Compound; Symmetry; Theory; Result
trigonal F6InLiSn; P-31c; DFT (r2SCAN); "hole eff. mass (ab plane) 1.4 m_e; m*h,∥c 1.1 m_e"
rhombohedral Ca3LiO6Sb; R-3c; DFT (r2SCAN); "hole eff. mass (ab plane) 3.5 m_e; m*h,∥c 3.4 m_e"
monoclinic La4O7Pd; C2/m; DFT (r2SCAN); "hole mass along the b-axis 0.94 m_e; m*h,∥c 4.5 m_e"
monoclinic Br4I2ThTl2; C2/m; r2SCAN+rVV10; "hole effective mass mh* at 23° from the (100) normal 1.5 m_e; effective mass of holes at an angle of 13° to [10−1] 2.1 m_e; hole mass along the b-axis 5.5 m_e"